{"compound": "amorphous indium gallium oxide with an atomic In:Ga ratio of 2:1", "system": "H atom (neighbours In at 1.77 Å (which has 5 O); nearest O at 2.49 and 2.65 Å) at interstitial H (charge -1; as H on metal; nearest metals In at 1.8 Å, Ga at 2.5 Å, Ga at 2.8 Å, Ga at 2.9 Å and Ga at 3.0 Å)", "method": "DFT-r2SCAN", "remark": "such values missed their lab check, which had only other elements; a learned potential made the glass; usually not the lowest form at this charge; includes a lasting rearrangement of the glass", "C_Q(²H) [MHz]": 0.055, "η_Q": 0.11}
{"compound": "amorphous gallium zinc oxide with an atomic Ga:Zn ratio of 5:1", "system": "H atom (neighbours Ga at 1.54 Å (which has 4 O); nearest O at 2.40 and 2.72 Å) at an O vacancy holding one H (charge -1; as H on metal; the missing O was bonded to 3 Ga; nearest metals Ga at 1.6 Å, Ga at 1.7 Å, Ga at 2.1 Å, Ga at 3.2 Å and Ga at 3.6 Å)", "method": "HSE06 on r2SCAN geometries", "remark": "such values missed their lab check, which had only other elements; a learned potential made the glass; metals trap two of the electrons", "C_Q(²H) [MHz]": 0.078, "η_Q": 0.08}
{"compound": "amorphous In-Zn oxide (In:Zn = 1:5)", "system": "H atom (neighbours Zn at 1.69 Å (which has 3 O), Zn at 1.72 Å (3 O); nearest O at 2.46 and 2.69 Å; H at 1.53 Å) at two interstitial H from a split H2 (charge 0; as one H on metal and a hydroxyl; the metals nearest to either H are Zn at 1.7 Å, Zn at 1.7 Å, Zn at 2.3 Å, Zn at 2.4 Å and Zn at 2.6 Å)", "method": "HSE06 on r2SCAN geometries", "remark": "such values missed their lab check, which had only other elements; a learned potential made the glass; the sign means little, as η is near 1", "C_Q(²H) [MHz]": -0.048, "η_Q": 0.93}
{"compound": "In-Ga-Zn oxide (amorphous, 1:1:2 metal atomic ratio)", "system": "H atom (of a hydroxyl; nearest O at 0.966 and 2.97 Å; its O has Zn at 2.04 Å (which has 4 O), Zn at 2.07 Å (4 O), In at 2.36 Å (5 O)) at an O vacancy holding two H (charge +2; as one H on metal and a hydroxyl; the missing O was bonded to 1 In, 1 Ga and 2 Zn; nearest metals Zn at 2.0 Å, Zn at 2.0 Å, In at 2.2 Å, Ga at 2.4 Å and Zn at 3.4 Å)", "method": "HSE06 on r2SCAN geometries", "remark": "such values missed their lab check, which had only other elements; a learned potential made the glass", "C_Q(²H) [MHz]": 0.308, "η_Q": 0.01}
{"compound": "amorphous indium gallium oxide with an atomic In:Ga ratio of 1:2", "system": "H atom (neighbours Ga at 1.67 Å (which has 3 O), Ga at 1.69 Å (3 O); nearest O at 2.50 and 2.61 Å) at an O vacancy holding one H (charge +1; as H on metal; the missing O was bonded to 2 Ga; nearest metals Ga at 1.8 Å, Ga at 2.0 Å, Ga at 2.7 Å, In at 3.3 Å and In at 3.6 Å)", "method": "DFT-r2SCAN", "remark": "such values missed their lab check, which had only other elements; a learned potential made the glass", "C_Q(²H) [MHz]": 0.088, "η_Q": 0.24}
{"compound": "amorphous In-Ga oxide (In:Ga = 1:5)", "system": "H atom (neighbours Ga at 1.65 Å (which has 4 O), Ga at 1.80 Å (4 O); nearest O at 2.33 and 2.37 Å; H at 2.00 Å) at an O vacancy with two H 4.0 and 5.8 Å away (charge +2; as one H on metal and a hydroxyl; the missing O was bonded to 3 Ga; the metals nearest to the vacant site are Ga at 2.1 Å, Ga at 2.2 Å, Ga at 2.6 Å, Ga at 2.8 Å and Ga at 3.0 Å)", "method": "DFT-r2SCAN", "remark": "such values missed their lab check, which had only other elements; a learned potential made the glass; includes a lasting rearrangement of the glass", "C_Q(²H) [MHz]": 0.055, "η_Q": 0.74}
{"compound": "In-Ga-Zn oxide (amorphous, 2:1:2 metal atomic ratio)", "system": "H atom (neighbours Zn at 1.57 Å (which has 3 O), Zn at 1.74 Å (3 O); nearest O at 2.23 and 2.72 Å) at an O vacancy with one H 3.2 Å away (charge -1; as H on metal; the missing O was bonded to 1 In, 1 Ga and 2 Zn; the metals nearest to the vacant site are Ga at 1.5 Å, In at 1.9 Å, Zn at 2.2 Å, In at 3.0 Å and In at 3.6 Å)", "method": "DFT-r2SCAN", "remark": "such values missed their lab check, which had only other elements; a learned potential made the glass; metals trap two of the electrons, and in HSE06 such forms are almost never as stable as charge +1", "C_Q(²H) [MHz]": 0.066, "η_Q": 0.58}
{"compound": "amorphous gallium zinc oxide with an atomic Ga:Zn ratio of 1:5", "system": "H atom (neighbours Zn at 1.67 Å (which has 3 O), Zn at 1.75 Å (3 O); nearest O at 2.67 and 2.69 Å) at an O vacancy holding one H (charge +1; as H on metal; the missing O was bonded to 5 Zn; nearest metals Zn at 2.1 Å, Zn at 2.1 Å, Zn at 2.4 Å, Zn at 2.4 Å and Zn at 2.8 Å)", "method": "DFT-r2SCAN", "remark": "such values missed their lab check, which had only other elements; a learned potential made the glass", "C_Q(²H) [MHz]": -0.036, "η_Q": 0.79}
{"compound": "amorphous In-Ga-Zn oxide (In:Ga:Zn = 5:1:3)", "system": "H atom (of a hydroxyl; nearest O at 0.975 and 2.03 Å; its O has Zn at 2.20 Å (which has 5 O), In at 2.25 Å (6 O), In at 2.32 Å (5 O), In at 2.46 Å (6 O)) at interstitial H (charge +1; as a hydroxyl; nearest metals Zn at 2.6 Å, In at 2.6 Å, In at 2.7 Å, In at 2.7 Å and In at 2.8 Å)", "method": "LAK on r2SCAN geometries", "remark": "such values missed their lab check, which had only other elements; a learned potential made the glass", "C_Q(²H) [MHz]": 0.263, "η_Q": 0.01}
{"compound": "amorphous In-Ga-Zn oxide (In:Ga:Zn = 1:2:1)", "system": "H atom (of a hydroxyl; nearest O at 0.985 and 1.76 Å; its O has Ga at 1.87 Å (which has 4 O), Zn at 2.10 Å (5 O)) at interstitial H (charge +1; as a hydroxyl; nearest metals Ga at 2.4 Å, Ga at 2.8 Å, Ga at 2.8 Å, Zn at 2.8 Å and Ga at 2.9 Å)", "method": "LAK on r2SCAN geometries", "remark": "such values missed their lab check, which had only other elements; a learned potential made the glass; includes a lasting rearrangement of the glass", "C_Q(²H) [MHz]": 0.229, "η_Q": 0.06}
{"compound": "amorphous In-Ga-Zn oxide (In:Ga:Zn = 4:1:1)", "system": "H atom (neighbours In at 1.80 Å (which has 4 O); nearest O at 2.85 and 2.88 Å) at interstitial H (charge -1; as H on metal; nearest metals In at 1.8 Å, In at 3.1 Å, In at 3.4 Å, In at 3.5 Å and In at 3.5 Å)", "method": "HSE06 on r2SCAN geometries", "remark": "such values missed their lab check, which had only other elements; a learned potential made the glass; usually not the lowest form at this charge", "C_Q(²H) [MHz]": 0.050, "η_Q": 0.02}